First-principles data

With TM, we obtain for Ga$_3$InN$_2$As$_2$(11$\bar{2}$0) surface in P3m1 (7.2 Å slab) a calculated smallest direct gap of 0.633 eV.

Calculations on a two-dimensional (2D) nanosheet of MoCu$_2$Se$_4$ in I$\bar{4}$2m (3L) with r²SCAN yield a calculated smallest direct gap of 1.392 eV.

Calculations on RbSrCl2Br in P4/mbm with HSE yield a calculated smallest direct gap of 5.989 eV.

With HSE12, we obtain for AlIn$_2$As$_2$Sb in Cm a calculated smallest direct gap of 1.048 eV.

With HISS, we obtain for CaPbO3 in Pnma a calculated smallest direct gap of 2.200 eV.

With DFT-LDA, we obtain for TaRb$_3$Se$_2$Po$_2$(110) surface in Fmm2 (17.0 Å slab) a calculated smallest direct gap of 1.447 eV.

Calculations on the (010) surface of CsSnF3 in Pnma (6.8 Å film) with HSE yield a calculated smallest direct gap of 3.597 eV.

With HSE, we obtain for Be$_2$SeTe(110) surface in I$\bar{4}$2d (9.5 Å slab) a calculated smallest direct gap of 3.154 eV.

Calculations on MgCaF$_4$(010) surface in C2/c (10.8 Å slab) with HISS yield a calculated smallest direct gap of 9.963 eV.

Calculations on Zn$_4$CdSeTe$_4$ in R3m with HSE yield a calculated smallest direct gap of 1.250 eV.

With r2SCAN+rVV10, we obtain for Pb3CdSSe3 in Cm a calculated smallest direct gap of 1.202 eV.

Calculations on a two-dimensional (2D) nanosheet of ZnSr$_2$O$_2$I$_2$ in I4/mmm (3L) with DFT-LDA yield a calculated smallest direct gap of 2.604 eV.

Calculations on the (001) surface of InGaAl2O6 in C2/c (5.2 Å film) with HSE12s+SOC yield a calculated smallest direct gap of 3.376 eV.

Calculations on PdBaO$_3$ in P6$_3$mc with GGA-PBEsol yield a calculated smallest direct gap of 1.723 eV.

With HSE, we obtain for Ca$_5$S$_4$Se(010) surface in C2/m (6.0 Å slab) a calculated smallest direct gap of 2.285 eV.

With HSEsol, we obtain for a (001) film of ScSe2 (about 10 Å thick) a calculated smallest direct gap of 1.966 eV.